Computed values

compound; symmetry; system; method; remark; result
orthorhombic FeCoPtNi intermetallic; Pmm2, No. 25; +1.6% uniaxial strain along [010]; PET-OMat-S (machine-learned potential); -; volume per atom 12.4 A^3/atom
Pb3Ti2SnO9; Pm; +1.6% uniaxial strain along [010]; PBE; doubtful; directional harmonic mean hole mass ⟨1/mh*⟩⁻¹ 0.687 m0
rhombohedral ordered LiTa0.5Nb0.5O3; R-3, No. 148; -; PBE+U; -; volume per atom 10.9 A^3/atom
cubic ordered Sn0.5Si0.5S2; F-43m, No. 216; -; PBE; -; "calculated density 1.516 g/cm3; average distance from each atom to its closest neighbor 2.186 angstrom; lattice parameter a 10.64 angstrom; avg. 1NN shell distance (S site) 2.128 angstrom"